First-principles data

We ran transition-state theory on r2SCAN+rVV10 on the reaction hexyne → C6H10* (in which its C bonds to the surface's O; hexyne = 3-hexyne) on hydroxylated monoclinic ZrO2(-111), with 4.5 bridging OH per nm² (1.33 nm² cell, gas at 10 Pa) (remark: this method missed its lab check on sticking probabilities; with estimated vibrations) and found that its log10 of the prefactor of the reaction from the adsorbed state in s⁻¹ (250 °C) is 10.8 and its log10 of the rate constant of the reaction from the adsorbed state in s⁻¹ (250 °C) is -1.1.
We ran PBE0-D3(BJ)//ωB97X-D3(BJ) on the loss of H⁻ from SiH3(CF3) on gas-phase electron attachment to leave neutral SiH2(CF3) (remark: not checked against measurements) and found that its thermochemical threshold energy at 0 K is 3.17 eV.
When SiF4* → SiF3* + F* on Ir(211) precovered with 16.4 Si/nm² (surface cell area 1.09 nm²) is calculated with harmonic transition-state theory on rev-vdW-DF2 (remark: this method missed its lab check on clean surfaces' barriers; the surface itself rearranges; the layer rearranges into a lower form than its reference; the layer is metastable), the log10 of the forward rate constant in s⁻¹ (200 °C) is 1.2, the log10 of the forward rate constant in s⁻¹ (300 °C) is 3.0, the log10 of the forward rate constant in s⁻¹ (400 °C) is 4.2 and the log10 of the backward rate constant in s⁻¹ (300 °C, per site at unit coverages) is -2.9.
When AlN:Ca,Ti (12.5 and 12.5 cat%, respectively), layered hexagonal structure with the layers fixed flat (stress-free, Al36Ca6Ti6N48 SQS supercell, one configuration) is calculated with GGA-PBEsol (remark: not checked against measurements), the lattice constant a is 3.403 Å and the lattice constant c is 4.267 Å.